DFT results

SiC (space group #186), substitutional Cr on the Si site at the C core of the vacancy Frank partial, polytype 4H, Burgers vector b = 1/4[0001], line sense ⟨11-20⟩, fault lying in (0001), best core structure located, defects 12.3 Å apart along the core / r2SCAN (remark: not checked against measurements) / ε(0/-1) − E_VBM,bulk at the core: 1.56 eV / charge transition level ε(0/-1) in the bulk, relative to the VBM: 2.22 eV
Si (space group #227), Mo dopant on the Si lattice site at the Shockley partial with 90° between its line and Burgers vector, Burgers vector 1/6⟨112⟩, line along ⟨110⟩, glide plane (111), core structure: glide set, with the double-period reconstruction, one defect per 15.4 Å of line / r2SCAN (remark: not checked against measurements) / ε(0/-1) − E_VBM,bulk at the core: 0.31 eV
GaAs (space group F-43m), interstitial Zn at the Ga core of the Lomer edge dislocation, Burgers vector 1/2⟨110⟩, line along ⟨110⟩, glide plane (001), core structure: 5/7 ring, one defect per 16.0 Å of line / HSE06 on r²SCAN geometries (remark: not checked against measurements; includes the potential of a charged line, which depends on the cell; the crystal between the cell's cores is strongly sheared) / ε(+2/0) − E_VBM,bulk at the core: 0.65 eV